DFT results

compound & space group & case & theory & result \\
\hline
Zn2Sn2As3N & C2, #5 & partner: MgO(001), face: (1 0 0) & r2SCAN+rVV10 & work of adhesion to MgO(001) by r2SCAN+rVV10 0.25 J/m² \\
YNiSi & Pnma & - & r2SCAN+rVV10 & work of adhesion to MgO(001) by r2SCAN+rVV10 0.71 J/m²; energy of the interface with MgO(001) by r2SCAN+rVV10 1.90 J/m²; wetting ratio with MgO(001) by r2SCAN+rVV10 0.26 \\
Sc3Te4 & R3m, #160 & - & r2SCAN+rVV10 & work of adhesion to MgO(001) by r2SCAN+rVV10 0.32 J/m² \\
Sc3SbTe2 & R-3m & partner: MgO(001) & r2SCAN+rVV10 & work of adhesion to MgO(001) by r2SCAN+rVV10 0.24 J/m²; wetting ratio with MgO(001) by r2SCAN+rVV10 0.14; energy of the interface with MgO(001) by r2SCAN+rVV10 1.85 J/m² \\
Ga4BiAs3 & P-43m, #215 & partner: MgO(001), face: (1 1 0) & r2SCAN+rVV10 & work of adhesion to MgO(001) by r2SCAN+rVV10 0.35 J/m²; wetting ratio with MgO(001) by r2SCAN+rVV10 0.26 \\
Ca2LaAu3 & P2_1/m, #11 & partner: MgO(001) & r2SCAN+rVV10 & work of adhesion to MgO(001) by r2SCAN+rVV10 0.57 J/m² \\
Zr5NbC3 & C2/m, #12 & - & r2SCAN+rVV10 & work of adhesion to MgO(001) by r2SCAN+rVV10 1.32 J/m² \\